Calculated properties

The reaction Ga* + 3 F* + 2 HCOOH(g) → GaF(HCOO)2(g) + 2 HF(g) at the added Ga atom (originally bonded to 6 F) on GaF3(01-12) with one added GaF3 unit (2.01 nm² cell) was studied in ωB97M-V//r2SCAN+rVV10 (remark: r2SCAN+rVV10 missed its lab check on which materials etch), where its overall reaction energy per atom removed equals 2.24 eV.

The reaction Zr* + 4 F* + PEt3(g) → Zr vacancy + ZrF4(PEt3)(g) at a top Zr atom (originally bonded to 6 F; already out on the surface, 6.4 Å from its lattice site) on fluorinated monoclinic ZrO2(-111), with 18.0 F per nm² (in a rebuilt form of the surface, 1.33 nm² cell) was studied in rev-vdW-DF2//r2SCAN+rVV10 (remark: not checked against measurements; the surface has many rebuilt forms, and lower ones may exist; the surface is metastable, as it has a lower form), where its overall reaction energy per atom removed equals 1.17 eV.